First-principles data

Formula & Symmetry & Case & Theory & Density of states within about 0.4 eV of the Fermi energy [states/eV per atom] & ΔE vs. the undeformed cell [meV/atom] & Longitudinal stress in uniaxial tension (+) or compression (−) [GPa] \\
\hline
Sr$_3$Ta$_2$TiO$_9$ & P$\bar{3}$m1, no. 164 & under uniaxial strain of -1.6% in the [11$\bar{2}$0] direction & r2SCAN+D3(BJ) & 0.224 & 2.459 & -3.920 \\